Computed values

crystal, system, method, remark, "electronic energy change of the reaction, ΔE [eV]", "ΔG_rxn (200 °C, each gas at 1 bar) [eV]", "ΔG_rxn (300 °C, each gas at 1 bar) [eV]", "ΔG_rxn (400 °C, each gas at 1 bar) [eV]"
the reaction Ni(iPr-dad)2(g) + 9 HCHO(g) → Ni(s) + 7 CH3CCH(g) + 4 HCN(g) + 9 H2O(g), "iPr-dad: 1,4-diisopropyl-1,4-diazabutadiene", RPBE//rev-vdW-DF2, "this method missed its lab check, putting depositions too far uphill", 6.76, -1.96, -3.66, -5.35
reaction MoH2Cp2(g) + 5 O2(g) → Mo(s) + 10 CO(g) + 6 H2(g), -, r2SCAN+rVV10//rev-vdW-DF2, "this method missed its lab check, putting depositions too far uphill", -7.31, -15.69, -17.16, -18.63